1. CH$_3$CH$_2$O on Ru(0001) with 0.6 p-cymene nm⁻² preadsorbed, 1.59 nm² cell, cymene: p-cymene: RPBE//rev-vdW-DF2 (remark: the same calculation in rev-vdW-DF2 missed its lab check on clean surfaces; the clean surface's cell may differ in width) change in adsorption energy relative to the clean surface (positive = weaker binding) 0.12 eV
2. NH$_3$ on acac-precovered Mo(321) (1.8 acac/nm²), 1.67 nm² cell, acac: acetylacetonate: r2SCAN+rVV10//rev-vdW-DF2 (remark: the same calculation in rev-vdW-DF2 missed its lab check on clean surfaces; the layer has a lower arrangement that the search missed; the clean surface's cell may differ in width) change in adsorption energy relative to the clean surface (positive = weaker binding) 0.03 eV